Simulation summary

Cl⁻ formation from gaseous PClBr2 by electron-induced ion-pair dissociation, leaving PBr2⁺ / PBE0-D3(BJ)//ωB97X-D3(BJ) (remark: not checked against measurements) / 0 K thermochemical threshold energy 8.15 eV
IGZO (R3m), Hf_In center, ordered cell, q = +1, no phonon-electron scattering, isotropic average / r2SCAN + T-matrix and Boltzmann transport (remark: this method missed its lab check on dopants that give free carriers; the defect's scattering is probably a little low; the real, disordered material conducts heat much less well) / lattice thermal conductivity (LTC) with 1 × 10^17 defects/cm^3 at T = 300 K 24.8 W m-1 K-1 / phonon heat conductivity for 1 × 10¹⁸ defects per cubic centimetre at 300 K 24.6 W m-1 K-1 / lattice thermal conductivity κl (300 K, 1e19 defects/cm³) 24.0 W m-1 K-1 / phonon thermal conductivity at 300 K and a defect density of 1 × 10²⁰ cm⁻³ 21.8 W m-1 K-1 / κ_lat(300 K) at a defect concentration of 1×10²¹ cm⁻³ 15.3 W m-1 K-1